DFT results

monoclinic SnSiO$_{4}$ (P2$_{1}$), neutral Sn-on-Si antisite (SnSi), 24-atom host supercell, chemical potentials taken from the elemental phases by GGA-PBE → formation enthalpy 4.71 eV
In6P3SbAs2 (P31m), S substituting for P, 1 in 9 by GGA-PBEsol → length of lattice vector a 7.447 Å, c-axis length 6.988 Å, average distance from the impurity site to the 4 nearest atoms 2.673 Å, per-atom volume change ΔV/V$_{0}$ 0.735 %
orthorhombic Ga$_{2}$Al$_{2}$PN$_{3}$ (Fmm2) by SevenNet-l3i5 (machine-learned potential) → volume 13.0 Å³/atom
(100) tetragonal InBiGaAlSb$_{4}$ surface (I$\bar{4}$), film thickness 12.8 Å by GGA-PBEsol → theoretical lowest direct bandgap 0.576 eV
(110) L10 PdAu surface, film thickness 12.0 Å by EAM (force field) → γ$_{surf}$ 1.32 J/m^2
silver subfluoride (Ag$_{2}$F) (P$\bar{3}$m1), Na atom occupying an Ag lattice site (NaAg), 5.56% Na-doped by r2SCAN meta-GGA → length of lattice vector a 3.008 Å, c-axis length 5.708 Å, average distance from the impurity site to the 3 nearest atoms 2.143 Å, per-atom volume change ΔV/V$_{0}$ 0.557 %
monoclinic Ga$_{2}$AlAs$_{3}$ (Cm), Ge atom occupying an As lattice site (GeAs) (next to 1 Al and 3 Ga), -1% (001) epitaxial strain, dopant fraction 1/15 by GGA-PBEsol → length of lattice vector a 6.997 Å, lattice parameter b 11.91 Å, c-axis length 3.973 Å, average distance from the impurity site to the 4 nearest atoms 2.425 Å, per-atom volume change ΔV/V$_{0}$ 0.291 %
rhombohedral GeSi$_{9}$ (R3m), Al atom occupying a Si lattice site (AlSi) (site 4 of 9), 1-in-36 replacement by r2SCAN meta-GGA (remark: doubtful) → total spin moment m$_{s}$ of the cell 0.481 μB, largest local magnetic moment (spin contribution) 0.032 μB
tetragonal WS$_{3}$ (P4/ncc), atomically thin sheet, 3-layer slab by r2SCAN+D3(BJ) → ionization potential (IP) 5.97 eV
defect chalcopyrite ZnGa$_{2}$S$_{4}$, N atom occupying a S lattice site (NS), 1-in-20 replacement by DFT-LDA (remark: doubtful: it includes the strain energy of another functional's geometry) → substitution energy E$_{sub}$ 2.23 eV
Mg2SnSiN4 (I-4), (100) surface, 7.1 Å film by DFT-LDA → E$_{vac}$ − E$_{F}$ 5.47 eV
C49 TiSi$_{2}$, neutral vacancy on the Si sublattice (VSi) (8-fold site), titanium-rich, 30 atoms/cell by GGA-PBEsol → formation enthalpy 0.52 eV